First-principles data

Formula	System	Method	Remark	Result
lanthanum-doped ZrO₂ in the polar Pca2_1 phase, La on 6.25% of cation sites with compensating V_O on 1.56% of O sites	clamped to the polar phase's (001) plane at +2% biaxial strain, in its own lowest orientation, one quasi-random Zr30La2O63 cell	r2SCAN+rVV10	-	average Bader charge of La 2.15 e; average Bader charge of Zr 2.68 e; average Bader charge of O -1.35 e
polar orthorhombic (Pca21) HfO2 with La on 3.12% of the cation sites and V on 3.12% of the cation sites	stress-free, one quasi-random Hf30LaVO64 cell	r2SCAN+rVV10	-	average Bader charge of La 2.15 e; average Bader charge of Hf 2.73 e; average Bader charge of V 2.36 e; average Bader charge of O -1.35 e
lanthanum-doped Hf₀.₅Zr₀.₅O₂ in the polar Pca2_1 phase, La on 12.5% of cation sites with compensating V_O on 3.12% of O sites	(111) film at +2% biaxial strain, one quasi-random Hf14Zr14La4O62 cell	r2SCAN+rVV10	the polar phase is strongly distorted	average Bader charge of La 2.15 e